Computed values

| crystal | space group | case | functional | theoretical smallest direct gap [eV] |
|---|---|---|---|---|
| In2Al3As5 | I-4m2, no. 119 | at a pressure of 4 GPa | DFT-HSE06 | 1.982 |